Computed values

[HSE06-D3(BJ)//r2SCAN+rVV10] dimer-reconstructed Si(100)-(2×1) surface with each dimer atom capped by one H, etch step (*Si)SiCl3 + HCl(g) → *SiH + SiCl4(g) (HCl breaking the last Si-Si back bond; once the site has reacted with 2 HCl), surface area of 1.18 nm² per cell (remark: not checked against measurements; includes a rearrangement after desorption; other bonds change too): energy to desorb the gaseous product = -1.16 eV
[transition-state theory on r2SCAN+rVV10] clean (100)-oriented TiN surface, reaction Ru(chd)(CO)3 → RuC9H8O3* (in which its C bonds to the surface's N; Ru(chd)(CO)3 = tricarbonyl(1,3-cyclohexadiene)ruthenium), A = 1.16 nm², P = 10 Pa (remark: this method missed its lab check on sticking probabilities; a structure isn't fully relaxed; with estimated vibrations): log10 of the frequency factor for reaction of the adsorbed molecule in s⁻¹ at 250 °C = 13.3, log10 of the rate constant from the adsorbed state in s⁻¹ at 250 °C = 4.2
[HSE06 on r2SCAN geometries] a-InZnO (In:Zn = 2:1), O vacancy (charge +1; the missing O was bonded to 1 In and 3 Zn; nearest metals Zn at 1.9 Å, Zn at 2.4 Å, In at 2.4 Å, Zn at 2.5 Å and In at 3.3 Å) (remark: not checked against measurements; a learned potential made the glass; this form is never the stable one in HSE06): root-mean-square width of the entire electron spin resonance spectrum arising from indium, gallium and hydrogen hyperfine interactions = 425.4 mT, standard deviation of the complete electron paramagnetic resonance line shape from hyperfine coupling to all indium, gallium and hydrogen nuclei but the single largest contributor = 8.6 mT, spin participation ratio (as a fraction of a cell of about 170 atoms) = 0.032
[detailed balance with unit sticking on rev-vdW-DF2] BCl3 adsorbed on the Rh(211) surface (remark: this method missed its lab check on binding energies): log10(k_des/s⁻¹) at 200 °C = -2.2, log10(k_des/s⁻¹) at 300 °C = 1.0, log10(k_des/s⁻¹) at 400 °C = 3.2
[optB88-vdW//rev-vdW-DF2] the reaction MoO(NH)Cl* + H* → MoO(NH)* + HCl* on Mo/N-terminated β-Mo2N(001) (remark: this method puts whole depositions too far uphill): energy of reaction with all species adsorbed separately = 1.52 eV
[PBEsol ΔSCF on r2SCAN+rVV10 geometries] α-cristobalite SiO2(101) surface with 4.9 single silanol groups per nm², C atom (in C9H23HfN3; bonded to 2 H, N and C; one of 2 alike) of the adsorbed product of the step O-Hf(NEtMe)3* + H → O-Hf(NEtMe)2(NMeCHMe)* + H2 (earlier: Hf(NEtMe)4 binds at O-H and loses NEtMe as HNEtMe), surface coverage 0.61 nm⁻² (remark: its lab check passed, but had no case like this; the product may have lower forms): carbon 1s ionisation energy referred to the adsorbate-free surface's vacuum level after calibration against a single measured line = 290.49 eV
[r2SCAN-D4/SMD//B3LYP-D4] aqueous cleavage of the Si-O bond of SiF2-O in the ring SiF2O(SiH2O)3 (a cluster model of SiO2) by F⁻, associative pathway, 3 additional explicit waters, etchant concentration 1 mol/L (remark: this method missed its lab check): relative Gibbs energy of TS4 (Si-O bond breaking, 25 °C, separated reactants set to zero) = 15.2 kJ mol⁻¹, ΔGPC relative to isolated reactants (T = 25 °C) = -13.0 kJ mol⁻¹
[HSE06 on r2SCAN geometries] a-InGaZnO (In:Ga:Zn = 1:1:2), O atom (bonded to 1 In, 1 Ga and 2 Zn; 4.00 Å from the defect) at an O vacancy (charge +2; the missing O was bonded to 2 In and 2 Zn; nearest metals Zn at 2.1 Å, In at 2.1 Å, In at 2.5 Å, Zn at 2.7 Å and Zn at 3.3 Å) (remark: such values missed their lab check; a learned potential made the glass): ¹⁷O quadrupolar coupling constant C_Q = 3.41 MHz
[RPBE//rev-vdW-DF2] RuO3 adsorbed on the Ru(10-15) surface (remark: the same calculation in rev-vdW-DF2 missed its lab check): Ead (negative = bound) = -4.82 eV, formation energy relative to Ru(s), H2O(g) and H2(g) = 0.70 eV
[HSE06 on r2SCAN geometries] an extra Ru atom in hydrogenated amorphous carbon (a-C:H) with 36% H, charge 0, mean over cells (remark: not checked against measurements; the glass is a bond-switching model; a saddle is unconfirmed): activation barrier for moving 10 Å from the ground-state site = 3.71 eV
[HSE06 hybrid DFT] SiO2/Si0.5Ge0.5(001) stack (unstrained substrate), Si atom (bonded to 4 O at 1.60 to 1.62 Å; 6.0 Å into the amorphous SiO2 from the interface) in a stack (remark: one small model of the interface; the alloy is an ordered stand-in): ground-state intrinsic atomic orbital (IAO) charge on the silicon atom = 1.84 e
[B2GP-PLYP-D3(BJ)//ωB97X-D3(BJ)] the gas-phase ion-pair formation e⁻ + B(OiPr) → B⁻ + OiPr⁺ (rearranged) + e⁻ (remark: not checked against measurements): 0 K thermochemical threshold energy = 11.69 eV
[r2SCAN meta-GGA] β-Si3N4, Er atom occupying a Si lattice site: minimum Er–N interatomic distance in charge state 0 = 2.17 Å, off-center displacement of Er (charge state 0) = 2.09 Å, minimum Er–N interatomic distance in charge state -1 = 2.08 Å, off-center displacement of Er (charge state -1) = 0.18 Å
[transition-state theory on HSE06-D3(BJ)//r2SCAN+rVV10] amorphous Ta2O5 film surface with an areal OH density of 4.7/nm², reaction O-H* + Ru(EtCp)2 → O-Ru(EtCp)* + EtCpH (Ru(EtCp)2 = bis(ethylcyclopentadienyl)ruthenium) at a full inhibitor layer of (dimethylamino)trimethylsilane (bound by SiMe3(NMe2) + H* → SiC3H9* + C2H7N; 3.9 per nm²), A = 1.27 nm², P = 10 Pa (remark: not checked against measurements; crowded by its periodic images; from a constrained structure, not a true saddle; one patch of a glass that a learned potential made; the slab has a lower form; with estimated vibrations): log10 of the rate constant from the adsorbed state in s⁻¹ at 250 °C = -56.9
[r2SCAN meta-GGA] N at the coincidence interface of Ru(0001) with N-terminated wurtzite AlN(000-1), lowest-energy site, one solute atom per 0.76 nm², 4:3 surface unit cell match, twist angle 30°, AlN strain 0.5% and 0.5% (remark: an idealized interface, with no sites tried inside the AlN): solute-to-nearest-Ru distance for the N solute = 1.93 Å, Bader charge of the N solute = -0.93 e, Voronoi polyhedral volume of the N solute atom = 11.8 Å3
[scalar-relativistic r2SCAN] an isolated pair of neutral Ar and In atoms, lowest electronic state found, positive if the In end is positive: electric dipole moment at an internuclear distance of 0.6 Å = -3.22 D, electric dipole moment at an internuclear distance of 0.7 Å = -0.94 D, electric dipole moment at an internuclear distance of 0.8 Å = -0.86 D, electric dipole moment at an internuclear distance of 0.9 Å = -1.50 D, electric dipole moment at an internuclear distance of 1 Å = -2.35 D, electric dipole moment at an internuclear distance of 1.1 Å = -3.20 D
[r2SCAN meta-GGA] interstitial H in amorphous Ga-Zn oxide (Ga:Zn = 1:5), 150-atom sample no. 1, Fermi level at the conduction band minimum, against ½H2 (remark: a learned potential made the glass; not checked against measurements): min. E_f over sites (charge state +1) = -1.08 eV, defect formation energy at the lowest-energy site (q = -1, only the hydride counted for q = -1) = 0.30 eV
[r2SCAN-D4/SMD//B3LYP-D4] Ge–O scission by HF(aq) + H3O⁺(aq) in the GeF3-OSiH3 cluster representing the oxide of SiGe, associative mechanism, not the lowest pathway located, 3 additional explicit waters, preformed etchant complex at 1 mol/L (remark: this method missed its lab check; rough, as a constrained structure stands in for a saddle; the vibrations don't confirm a saddle): Gibbs free energy of activation ΔG‡ at 25 °C for the greatest climb from the reactants or any previously reached minimum = 40.0 kJ mol⁻¹
[r2SCAN+rVV10] amorphous phase of Zn2SiO4, reaction Zn-O + H2O → Zn-OH + H-O of one molecule with one Zn-O bond, for one 1.9 Å Zn–O linkage taken as typical, its attacked Zn having 4 bonds to O and its outgoing O having 1 to Si and 2 to Zn, at 113° and 119° to the linkage (remark: this method missed its lab check on reaction energies; a learned potential made the glass; other bonds change too; the search is unsure in glasses with a metal; the attacked bond doesn't fully break; includes a lasting rearrangement of the glass): reaction Gibbs energy at 25 °C and 1 bar partial pressure of each gas = 1.20 eV, reaction Gibbs energy at 400 °C and 1 bar partial pressure of each gas = 1.83 eV, reaction Gibbs energy at 900 °C and 1 bar partial pressure of each gas = 2.64 eV
[DD-PBE0 on r2SCAN geometries] amorphous SiO2 with one added Cu atom, +2 charge state, Fermi level at the middle of the gap, averaged over supercells using the most stable site in each (remark: not checked against measurements; a learned potential made the glass): solution energy relative to an isolated Cu atom = -0.07 eV
[LC-ωPBE-D3(BJ)/SMD//B3LYP-D4] the aqueous reaction HF + SiF3(CH2SiH3) → SiH3(CH3) + SiF4, undissociated molecules at 1 mol/L in pure water, no explicit solvent (remark: checked against only a few measurements; the continuum hydrates HF too weakly): Gibbs free energy of reaction at 25 °C = -84.6 kJ mol⁻¹
[HSE06 hybrid DFT] substitutional nitrogen impurity (N_O) in amorphous InGaZnO4 prepared by melt quenching at 3 K/ps, at an O site with original In–O bond lengths of 2.06, 2.09 and 2.10 Å (remark: a learned potential made the glass; not checked against measurements, and a related check on crystals missed; one site in one model): (+1/-1) charge transition level above the VBM = 1.84 eV
[rev-vdW-DF2] HCN(ads) on Si-terminated MoSi2(112), tetragonal phase (remark: this method missed its lab check on binding energies; the surface itself rearranges): harmonic ΔG_ads at 200 °C, 10 Pa = -0.36 eV, harmonic ΔG_ads at 300 °C, 10 Pa = -0.09 eV, harmonic ΔG_ads at 400 °C, 10 Pa = 0.18 eV
[PBEsol + Landauer transport] Mg at the coherent Σ3 (112)[1-10] twin STGB of Mo (bcc), replacing Mo, 2.74 solute atoms per nm² (remark: the same calculation in r2SCAN missed its lab check on pure metals' clean boundaries; the solute hardly binds there; the solute's site lies off the boundary plane; may not be converged): excess specific resistance relative to the clean boundary = 0.159 fΩ m², area-specific resistance = 0.807 fΩ m², mean electron reflectance = 50.0 %, area-normalized Landauer conductance = 0.6193 ×10¹⁵ S/m²
[r2SCAN+rVV10] polar o-phase (Pca21) HfO2 (111) film with 5 layers of metal ions and vacuum on both sides, polar axis: c, cell area: 45 Å², adsorbed H2O: 4 per face, H⁺ moved from positive to negative face: 1 (remark: not checked against measurements): cation interlayer distance d_1,2, counted from the positive polar face = 2.943 Å, cation interlayer distance d_2,3, counted from the positive polar face = 2.940 Å, cation interlayer distance d_3,4, counted from the positive polar face = 2.938 Å, cation interlayer distance d_4,5, counted from the positive polar face = 2.930 Å
[HSE06 hybrid DFT] hexagonal La2O3 [P-3m1], Mn atom occupying a La lattice site, spin magnetic moments of 2 and 1 μB in charge states +4 and +3, respectively (remark: the spin is unsure; may be a broken-symmetry spin state; the host also self-traps holes; such energies were too low in their lab check): optical ionization energy (vertical) for hole detrapping from charge +4 = 1.58 eV
[r2SCAN molecular dynamics] uncovered W(100) substrate, one impact of a neutral 15 eV He atom, normally incident, aimed 1.18 Å from a top-layer W atom and 1.37 Å from one 1.5 Å deep, substrate temperature 0 K, depths relative to the highest substrate atom, negative above it (remark: one trajectory, not a mean): increase in potential energy at t = 16.3 fs = 5.42 eV, increase in potential energy at t = 19.5 fs = 7.52 eV, increase in potential energy at t = 29 fs = 10.98 eV, increase in potential energy at t = 53.7 fs = 11.72 eV, increase in potential energy at t = 118.7 fs = 11.62 eV, increase in potential energy at t = 177.1 fs = 9.76 eV
[PBEsol (partly with r2SCAN force constants) + T-matrix and Boltzmann transport] c-In2O3, vanadium atom occupying an In lattice site, 1 × 10²⁰ cm⁻³ defects in the +2 charge state on C2 indium sites, excluding phonon scattering by free carriers (remark: the same calculation in r2SCAN missed its lab check on dopants that give free carriers; the defect's scattering is probably a little low): phonon thermal conductivity kph at 300 K for a Casimir length of 20 nm = 3.13 W m⁻¹ K⁻¹, phonon thermal conductivity kph at 300 K for a Casimir length of 100 nm = 5.02 W m⁻¹ K⁻¹, phonon thermal conductivity kph at 300 K for a Casimir length of 1000 nm = 8.40 W m⁻¹ K⁻¹
[r2SCAN meta-GGA] a-InGaO (In:Ga = 1:5), O atom (bonded to 2 In and 2 Ga; 2.47 Å from the defect) at an O vacancy holding two H (charge 0; as two H on metals; the missing O was bonded to 1 In and 3 Ga; nearest metals Ga at 2.1 Å, Ga at 2.1 Å, In at 2.3 Å, Ga at 2.8 Å and In at 3.5 Å) (remark: not checked against measurements; a learned potential made the glass; with the core hole its sign may differ): initial-state ΔBE(O 1s) vs. the O mean in the defect-free film = 0.41 eV, initial-state contribution to the O 1s binding energy shift, referenced to the same atom with no defect present = 0.11 eV
[r2SCAN-D4/SMD//B3LYP-D4] the aqueous cleavage of the Si-O bond of SiF3-OSi(OH)3 (a cluster model of SiO2) by H3PO4, 3 further explicit waters, etchant at 1 mol/L, associative path (remark: this method missed its lab check; the change with temperature is unreliable): base-10 logarithm of the per-bond Eyring rate in s⁻¹ at 80 °C and an etchant concentration of 1 mol L⁻¹ = 5.8, base-10 logarithm of the per-bond Eyring rate in s⁻¹ at 160 °C and an etchant concentration of 1 mol L⁻¹ = 4.8
[B2GP-PLYP-D3(BJ)//ωB97X-D3(BJ)] the gas-phase dissociative ionization e⁻ + SiFClI → SiClI + F⁺ + 2 e⁻ (remark: not checked against measurements): 0 K thermochemical threshold energy = 22.06 eV
[BEEF-vdW on rev-vdW-DF2 geometries] adsorbate-free monoclinic WO3(001) surface, ordered monolayer of the phosphonic acid C11H25O4P (R-PO(OH)2 → RPO3H* + H*, R = 11-hydroxyundecyl, H* on a surface anion) (remark: not checked against measurements; a small difference, which magnifies errors; at one density or more, protons moved, so the layer isn't quite the equation's product): reaction energy ΔEr per molecule inserted into the monolayer (from 1.84 to 3.69 molecules/nm², negative if downhill) = -1.8 eV